clean Mo(110) surface, reaction SiMe2(NMe2)2 → SiMe2(NMe2)* + NMe2* (SiMe2(NMe2)2 = bis(dimethylamino)dimethylsilane), 1.12 nm² cell | r²SCAN+rVV10 (remark: not checked against measurements) | ΔE_rxn (separated reactants → adsorbed products) -2.49 eV
reaction Ru(dmbd)* + O* → Ru(CH3C(CH)C(CH2)CH3)* + OH* on Ru(0001), dmbd: 2,3-dimethylbutadiene | optB88-vdW//rev-vdW-DF2 (remark: this method puts whole depositions too far uphill) | Δ_rE for separately adsorbed species 0.66 eV
cyclo[CH2CH2CH2CHCH]_ads → cyclo[CH2CH2CHCHCH]_ads + H_ads at the rhodium (211) surface | optB88-vdW//rev-vdW-DF2 (remark: not checked against measurements) | Δ_rE for separately adsorbed species -0.34 eV
α-cristobalite SiO2(101) surface with a single-silanol density of 4.9 nm⁻², reaction O-Ta(NMe2)4* + H → O-Ta(NMe2)3* + HNMe2 (ligand's removal by a hydrogen atom; following O-H* + Ta(NMe2)5 → O-Ta(NMe2)4* + HNMe2; the grafted Ta is bonded to one O of the surface), 1.63 nm² cell | rev-vdW-DF2//r²SCAN+rVV10 (remark: not checked against measurements; other bonds change too) | overall reaction energy, from separated reactants to separated products -1.02 eV | energy change from separated reactants to products still adsorbed on the surface -1.78 eV | E_des of the gaseous product 0.76 eV